First-principles data

BiAuSe (#29) by r2SCAN+D4 -> bulk modulus B 34 GPa
rutile-type CoF₂ by r2SCAN+U -> bulk modulus B 116 GPa [experimental value: bulk modulus 102 GPa]
D019 MoIr₃ by r²SCAN -> bulk modulus B 366 GPa
Sc₄SiTe₃ (#13) by r²SCAN -> bulk modulus B 67 GPa
ZnSe by r2SCAN+rVV10 -> bulk modulus B 68 GPa [experimental value: bulk modulus 64.7 GPa (zincblende, low-temperature limit)]
Y3Th (P63/mmc) by r²SCAN -> bulk modulus B 42 GPa
ZnSiAs2 (P-4m2) by r2SCAN+rVV10 -> bulk modulus B 80 GPa
Cd₃PI₃ (#36) by r²SCAN -> bulk modulus B 21 GPa